Within ωB97M-V/SMD//B3LYP-D4 with 12 explicit outer waters, In(HSO4)(H2O)5²⁺ (aq) (octahedral, singlet, ligand bound by 1 sulfuryl O, protonated at sulfuryl O; ligand, in any protonation state: sulfate) is found to have a sum of IAO charges on the outer-shell water molecules of 0.91 e.
aqueous [FeF(OH)(H2O)4]⁺ (octahedral, sextet) was studied in ωB97M-V/SMD//B3LYP-D4 with 12 explicit outer waters, where its sum of IAO charges on the outer-shell water molecules equals 0.44 e.
Within ωB97M-V/SMD//B3LYP-D4 with 12 explicit outer waters, Mn(C3H4N2)(H2O)5²⁺ (aq) (octahedral, sextet, ligand bound by 1 ring N, protonated at ring N; ligand, in any protonation state: imidazole) is found to have a sum of IAO charges on the outer-shell water molecules of 0.45 e.
Within ωB97M-V/SMD//B3LYP-D4 with 12 explicit outer waters, Bi(C6H5N3)(OH)(H2O)6²⁺ (aq) (dodecahedral, singlet, ligand bound by 1 ring N, protonated at ring N; ligand, in any protonation state: benzotriazole) is found to have a sum of IAO charges on the outer-shell water molecules of 0.36 e.
Within ωB97M-V/SMD//B3LYP-D4 with 12 explicit outer waters, aqueous [Hf(CO3)(OH)2(H2O)3] (pentagonal bipyramidal, singlet, ligand bound by 2 O; ligand, in any protonation state: carbonate) is found to have a sum of IAO charges on the outer-shell water molecules of 0.02 e.
aqueous [Ru(CH3S)(H2O)5]²⁺ (octahedral, doublet, ligand bound by 1 thiol S; ligand, in any protonation state: methanethiolate) was studied in ωB97M-V/SMD//B3LYP-D4 with 12 explicit outer waters, where its sum of IAO charges on the outer-shell water molecules equals 0.64 e.
Within ωB97M-V/SMD//B3LYP-D4 with 12 explicit outer waters, [Ti(C6H5O7)(OH)(H2O)2] (solvent: water) (octahedral, singlet, ligand bound by 1 alcohol O and 2 carboxyl O, protonated at carboxyl O; ligand, in any protonation state: citrate) is found to have a sum of IAO charges on the outer-shell water molecules of 0.19 e.
Ru(C6H4O2)2(H2O)2⁻ (aq) (octahedral, doublet, ligand bound by 4 phenolic O; ligand, in any protonation state: catecholate) was studied in ωB97M-V/SMD//B3LYP-D4 with 12 explicit outer waters, where its sum of IAO charges on the outer-shell water molecules equals -0.24 e.
Bi(NH3)6(H2O)2³⁺ (aq) (eight-coordinate dodecahedral, singlet spin state) was studied in ωB97M-V/SMD//B3LYP-D4 with 12 explicit outer waters, where its sum of IAO charges on the outer-shell water molecules equals 0.32 e.
Within ωB97M-V/SMD//B3LYP-D4 with 12 explicit outer waters, Pb(NH3)5²⁺ (aq) (roughly square pyramidal, singlet) is found to have a sum of IAO charges on the outer-shell water molecules of 0.15 e.
[Ru(HO2)3(H2O)3] (solvent: water) (octahedral, doublet, ligand bound by 3 O, protonated at O ×3; ligand, in any protonation state: peroxide) was studied in ωB97M-V/SMD//B3LYP-D4 with 12 explicit outer waters, where its sum of IAO charges on the outer-shell water molecules equals 0.01 e.
Within ωB97M-V/SMD//B3LYP-D4 with 12 explicit outer waters, the [HfCl(OH)5]²⁻ dianion in the aqueous phase (octahedral structure, 2S + 1 = 1) is found to have a sum of IAO charges on the outer-shell water molecules of -0.64 e.
Within ωB97M-V/SMD//B3LYP-D4 with 12 explicit outer waters, Zn(C3H4N2)(H2O)5²⁺ (aq) (octahedral, singlet, ligand bound by 1 ring N, protonated at ring N; ligand, in any protonation state: imidazole) is found to have a sum of IAO charges on the outer-shell water molecules of 0.49 e.
Cu(C2H8N2)2(H2O)²⁺ (aq) (square pyramidal, doublet, ligand bound by 4 amine N; ligand, in any protonation state: ethylenediamine) was studied in ωB97M-V/SMD//B3LYP-D4 with 12 explicit outer waters, where its sum of IAO charges on the outer-shell water molecules equals 0.28 e.
Within ωB97M-V/SMD//B3LYP-D4 with 12 explicit outer waters, aqueous [Ru(NH2OH)3(H2O)3]³⁺ (octahedral, doublet, ligand bound by 2 O on N and 1 amine N, protonated at O on N and amine N ×2; ligand, in any protonation state: hydroxylamine) is found to have a sum of IAO charges on the outer-shell water molecules of 0.71 e.
Within ωB97M-V/SMD//B3LYP-D4 with 12 explicit outer waters, Ru(HO2)2(H2O)4²⁺ (aq) (octahedral, singlet, ligand bound by 2 O, protonated at O ×2; ligand, in any protonation state: peroxide) is found to have a sum of IAO charges on the outer-shell water molecules of 0.76 e.
Cu(C6H5N3)(H2O)5²⁺ (aq) (octahedral, doublet, ligand bound by 1 ring N, protonated at ring N; ligand, in any protonation state: benzotriazole) was studied in ωB97M-V/SMD//B3LYP-D4 with 12 explicit outer waters, where its sum of IAO charges on the outer-shell water molecules equals 0.50 e.
Within ωB97M-V/SMD//B3LYP-D4 with 12 explicit outer waters, Cr(C2H4O7P2)(H2O)4⁻ (aq) (octahedral, quartet, ligand bound by 2 phosphoryl O, protonated at alcohol O; ligand, in any protonation state: 1-hydroxyethane-1,1-diphosphonate) is found to have a sum of IAO charges on the outer-shell water molecules of -0.06 e.
Zn(C6H5O7)(H2O)3⁻ (aq) (octahedral, singlet, ligand bound by 1 alcohol OH and 2 carboxyl O, protonated at coordinated alcohol O; ligand, in any protonation state: citrate) was studied in ωB97M-V/SMD//B3LYP-D4 with 12 explicit outer waters, where its sum of IAO charges on the outer-shell water molecules equals -0.14 e.
Within ωB97M-V/SMD//B3LYP-D4 with 12 explicit outer waters, [Al(C4H5NO4)(H2O)3]+ in aqueous media (octahedral, singlet, ligand bound by 1 amine N and 2 carboxyl O; ligand, in any protonation state: L-aspartate) is found to have a sum of IAO charges on the outer-shell water molecules of 0.36 e.
aqueous [Ge(C4H4O6)(OH)3(H2O)]⁻ (octahedral, singlet, ligand bound by 1 alcohol O and 1 carboxyl O, protonated at alcohol O and carboxyl O; ligand, in any protonation state: L-tartrate) was studied in ωB97M-V/SMD//B3LYP-D4 with 12 explicit outer waters, where its sum of IAO charges on the outer-shell water molecules equals -0.22 e.
Within ωB97M-V/SMD//B3LYP-D4 with 12 explicit outer waters, [WF6(H2O)] (solvent: water) (capped trigonal prismatic, singlet) (remark: a species often fell apart among outer waters) is found to have a sum of IAO charges on the outer-shell water molecules of 0.28 e.
aqueous [HfF3(H2O)5]⁺ (dodecahedral, singlet) was studied in ωB97M-V/SMD//B3LYP-D4 with 12 explicit outer waters, where its sum of IAO charges on the outer-shell water molecules equals 0.39 e.
NbOF(OH)3(H2O)⁻ (aq) (octahedral structure, 2S + 1 = 1) was studied in ωB97M-V/SMD//B3LYP-D4 with 12 explicit outer waters, where its sum of IAO charges on the outer-shell water molecules equals -0.21 e.